DFT results

crystal, space group, case, functional, result
ScTi2NbO7, Cmcm, lattice fixed to that of Lu2ScNbO7, PBEsol, density of electronic states g(E) within roughly 0.4 eV on either side of the Fermi level 0.620 states/eV per atom; spin polarization P close to the Fermi level 59.94 %; maximum atom-resolved spin moment 0.611 μB
Nb5Ir7, Pmm2, (001) in-plane biaxial strain of +1.2%, MS-PBEl, density of electronic states g(E) within roughly 0.4 eV on either side of the Fermi level 0.817 states/eV per atom
La12PdAuIn4, P-62m, (0001) in-plane biaxial strain of -2.25%, r2SCAN+SOC, density of electronic states g(E) within roughly 0.4 eV on either side of the Fermi level 1.187 states/eV per atom
Ge5S4Se6, P3m1, -, r2SCAN+D3(BJ), density of electronic states g(E) within roughly 0.4 eV on either side of the Fermi level 0.133 states/eV per atom
Sc8TeSe3, I4mm, on the lattice of Sc8TeS3, PBEsol, density of electronic states g(E) within roughly 0.4 eV on either side of the Fermi level 0.879 states/eV per atom
Al6N4PAs, P3m1, lattice fixed to that of Ga6N4PAs, r2SCAN, density of electronic states g(E) within roughly 0.4 eV on either side of the Fermi level 0.059 states/eV per atom; GH 68.98 GPa; E_VRH 170.1 GPa; C11 197.6 GPa; C12 49.01 GPa; C13 62.18 GPa
Sc2RuAu, Pm-3m, -, r2SCAN, density of electronic states g(E) within roughly 0.4 eV on either side of the Fermi level 0.502 states/eV per atom
Ni6GaAl5, Cmmm, -, r2SCAN+rVV10, density of electronic states g(E) within roughly 0.4 eV on either side of the Fermi level 0.437 states/eV per atom